Computed values

Compound, Space group, Theory, Remark, Total magnetic moment per atom [μ_B/atom]
monoclinic InTi4N5, C2/m, r²SCAN, -, 0.00
orthorhombic SnRu7O16, Cmmm, r²SCAN, -, 0.09
NaThTaO5, P4/nmm, r2SCANh, -, 0.00
rhombohedral Co2NbMoS6, R-3m, r2SCAN+rVV10, the magnetic order is undecided, 0.01
orthorhombic Sr3NiPt5, Imma, r²SCAN, -, 0.00
hexagonal MgBe2O3, P61, r²SCAN, -, 0.00
orthorhombic Co2GeTe5, Pbam, r2SCAN+rVV10, -, 0.00
orthorhombic ZnRh2O5, Pnma, r²SCAN, the magnetic order is undecided, 0.00
SrFe4O7, C2/c, r2SCAN+U, -, 0.00
triclinic BaRh2Ge2As4, P1, r²SCAN, -, 0.00
orthorhombic Na3CoO4, Pmn21, r2SCAN+U, -, 0.50
orthorhombic LiTi2O4, Imma, r2SCAN+U, -, 0.00
Bi2Fe2O5, Pnma, r2SCAN+U+rVV10, -, 0.00
hexagonal VPdAs, P-62m, LDA, -, 0.00
orthorhombic Re4OsC, Pmm2, r²SCAN, -, 0.00
Ni2C, Cmmm, r²SCAN, -, 0.00